Calculated properties

## amorphous HfO2 with 6.7 OH per nm², C atom (in C2H5Zn; bonded to 2 H, C and Zn) of the adsorbed product of the step O-H* + ZnEt2 → O-ZnEt* + C2H6, coverage 0.84 per nm²
HSE06 ΔSCF on r2SCAN+rVV10 geometries results
remark: its lab check passed, but had no case like this; one small patch, and a learned potential made the glass; the product may have lower forms
C 1s core-level binding energy (CLBE, from the surface's pre-adsorption vacuum level, aligned to one measured peak): 288.37 eV

## α-cristobalite SiO2(101) slab with single (Q3) silanols at a coverage of 4.9 nm⁻², C atom (in C3H9ClSbSiTe; bonded to 3 H and Si; one of 3 alike) of the adsorbed product of the step O-SbCl2* + Te(SiMe3)2 → O-SbCl(Te(SiMe3))* + SiMe3Cl (earlier: SbCl3 binds at O-H and loses Cl as HCl), surface coverage 0.61 nm⁻²
HSE06 ΔSCF on r2SCAN+rVV10 geometries results
remark: its lab check passed, but had no case like this; the product may have lower forms; less sure, as electrons probably drifted into a level that the hole pulls down
C 1s core-level binding energy (CLBE, from the surface's pre-adsorption vacuum level, aligned to one measured peak): 289.45 eV